{"formula": "(100)-oriented tetragonal Pt5Ni surface", "sg": "#123", "case": "a half layer of Pt termination above NiPt2", "xc": "r2SCAN", "moment within spheres of topmost atoms (Pt) [μB]": 0.18, "moment within spheres of topmost atoms (Ni) [μB]": 1.18}
{"formula": "triclinic C3H12NNaO8P2", "sg": "#2", "case": "point defect V_O, crystallographic site 2i, (x, y, z) = (0.4, 0.34, 0.58)", "xc": "HSE06", "transition level above valence band (0/-2) [eV]": 5.54, "transition level below conduction band (0/-2) [eV]": 1.13}
{"formula": "(001)-oriented tetragonal Ni2ScP2 surface", "sg": "#139", "case": "a half layer of Sc termination above P", "xc": "r2SCAN", "outer atoms move out from slab middle (Sc) [Å]": -0.36}
{"formula": "(110)-oriented tetragonal TaTiCrO6 surface", "sg": "#102", "case": "3 O termination above Cr2Ti2Ta2O6", "xc": "r²SCAN+U", "surface energy [J/m2]": 1.13}
{"formula": "C15 GdFe2", "sg": "Fd-3m", "case": "(110) surface, ending in Fe over GdFe", "xc": "r2SCAN", "work function [eV]": 3.83}
{"formula": "orthorhombic cesium hydroxide", "sg": "#62", "case": "point defect V_O, under the most favorable growth conditions for the defect", "xc": "r²SCAN with HSE06 band edges", "remark": "further charges may be stable", "formation energy with Fermi level at valence band top (charge +2) [eV]": -5.41, "formation energy with Fermi level at valence band top (charge +1) [eV]": -2.12, "formation energy with Fermi level at valence band top (charge 0) [eV]": 0.36}
{"formula": "ZnTaO3F", "sg": "P-1", "case": "F on O's site, site 2i at 0.21 0.38 0.9", "xc": "r²SCAN with HSE06 band edges", "remark": "further charges may be stable", "transition level above valence band (+1/-1) [eV]": 4.88, "transition level below conduction band (+1/-1) [eV]": 1.10}
{"formula": "wurtzite indium antimonide", "case": "point defect Mg_In, under the most favorable growth conditions for the defect", "xc": "r²SCAN+rVV10 with HSE06 band edges", "formation energy with Fermi level in mid gap [eV]": 0.34}